DFT results

compound, space group, case, functional, remark, result, observed
LuYIr₆C₄, "P6/mmm, No. 191", -, SevenNet-l3i5 (machine-learned potential), -, energy of formation 0.11 eV/atom, -
half-Heusler YPtBi, -, "neutral Pt vacancy (V_Pt), vs. pure elements, 24 atoms/cell", LAK, doubtful: it includes the strain energy of another functional's geometry, defect formation energy 1.77 eV, -
In2Ga2Se3Te, Pm, "sheet, 1 layer", PBEsol+D3(BJ), -, computed band gap 1.25 eV, -
face-centered cubic Sr, -, -, PBEsol+D3(BJ), -, density of states within about 0.4 eV of the Fermi level 1.227 states/eV per atom, -
SnGeSiN4, P21/m, "(010) surface, 4.7 Å film", LDA, -, surface energy 2.30 J/m2, -
Si₂GeSn (112̄0) surface, "R3m, No. 160", 8.2 Å film with H-terminated surfaces, PBEsol, -, surface energy relative to the bulk and H2 molecules 0.225 J/m², -
Al₂AsSb (1 0 0) surface, "P4̄m2, No. 115", 19.1 Å thick, HSEsol, -, ionization energy 5.38 eV, -
Al₂PAs, "R3m, No. 160", "neutral Al vacancy (V_Al) (next to 4 P), 32-atom simulation cell", PBE, "doubtful: the cell, or its vacuum, may be too small for this result", net spin moment of the cell 0.998 μB; largest spin moment on one atom 0.182 μB, -
SbNbTe₄, "Pmn2₁, No. 31", -, LDA, -, density of states within about 0.4 eV of the Fermi level 0.540 states/eV per atom, -
GeSb₂Se₂Te₂, "Cm, No. 8", "free-standing 2D crystal, N = 2 layers", RPBE, doubtful, work function 5.69 eV, -
CoCu (112̄0) surface, "P6̄m2, No. 187", 12.3 Å thick, RPBE, -, computed band gap 0.00 eV, -
NaI, Fm-3m, "(110) surface, 9.0 Å film", PBE+D3(BJ), -, electron affinity 2.38 eV, NaI (Fm-3m): electron affinity = 1.5 eV